Calculated properties

Compound & Symmetry & Functional & Remark & Highest zone-center phonon frequency [cm⁻¹] \\
\hline
Nb$_4$S$_3$Se$_5$ & P3m1 & rVV10 & without LO-TO splitting & 348 \\